* cyclo-CCH2CH2CCHCH2CHCH adsorption structure on Ir(100): RPBE//rev-vdW-DF2 (remark: the same calculation in rev-vdW-DF2 missed its lab check) formation energy relative to CH4(g) and H2(g) 9.27 eV